DFT results

We ran DFT-PBEsol on tetragonal Cu2 Ga1 In1 Pd4 in I4/mmm, #139 and found that its formation energy is -0.44 eV/atom.
When ZrOI2 in R3m (on the lattice of ThOI2) is calculated with rev-vdW-DF2, the elastic constant C11 is -138.7 GPa, the elastic constant C12 is 210.8 GPa, the elastic constant C13 is -3.79 GPa, the elastic constant C33 is 5.93 GPa and the elastic constant C44 is 7.06 GPa.
We ran PET-OMat-S (machine-learned potential) on orthorhombic Hg5 Se2 Te3 in Immm, #71 and found that its volume is 27.3 Å³/atom.
We ran BLYP+D3 on triclinic C₁₀H₁₂O₈ in P1̄, #2 (at 4.5 GPa) and found that its calculated band gap is 2.93 eV.